Computed values

[r²SCAN] Bi2Pt2O7 pyrochlore(100) surface, a half-occupied layer of Bi2Pt2 termination above O: specific surface energy = 1.2 J/m^2
[r²SCAN+rVV10] Zn2Sn2As3P [C2], (100) surface, ending in half a plane of As over ZnSn: specific surface energy = 0.9 J/m^2
[r²SCAN] ZrRuRhAl(110) surface [F-43m], ZrRuRhAl termination above ZrRuRhAl: specific surface energy = 2.3 J/m^2
[r²SCAN] Pt5ZnP(001) surface [P4/mmm], a half-occupied layer of P termination above 2 Pt: specific surface energy = 1.4 J/m^2
[r²SCAN] Ta4MoC4(110) surface [I4/m], a half-occupied layer of Mo termination above TaC: specific surface energy = 3.0 J/m^2
[r²SCAN+rVV10] C5H4N2O5Pb(011) surface [P21/c], HO termination above CN (out of C2H5ON2), CH5ON (out of C2H5ON2) and C: specific surface energy = 0.3 J/m^2
[r²SCAN] LaMg2Ni9 [R-3m], (0001) surface, ending in half a plane of Ni over Mg: specific surface energy = 1.9 J/m^2
[r²SCAN] Y6C3S2(001) surface [C2/m], a half-occupied layer of S termination above 3 Y: specific surface energy = 1.1 J/m^2
[r²SCAN] ZnS(11-20) surface [P63mc], ZnS termination above ZnS: specific surface energy = 0.5 J/m^2
[r²SCAN] VAs(010) surface [Cmcm], As termination above 2 V: specific surface energy = 1.3 J/m^2
[r²SCAN] YFeSi2 [P21/m], (10-1) surface, ending in Si over Si and Fe: specific surface energy = 1.9 J/m^2
[r²SCAN] Co2FeSi [Fm-3m], (100) surface, ending in half a plane of FeSi over 2 Co: specific surface energy = 2.9 J/m^2
[r²SCAN] CuAu-type InGaP2(001) surface, a half-occupied layer of Ga termination above P: specific surface energy = 1.0 J/m^2
[r²SCAN] rock-salt VN(111) surface [Fm-3m], a half-occupied layer of V termination above N: specific surface energy = 2.3 J/m^2
[r²SCAN+rVV10] Ta2NiS5(010) surface [Cmcm], 2 S termination above 2 S and S: specific surface energy = 0.2 J/m^2
[r²SCAN] H-phase Ti2CS(10-10) surface, S (out of Ti2S) termination above 2 Ti (out of Ti2S) and 2 C: specific surface energy = 1.8 J/m^2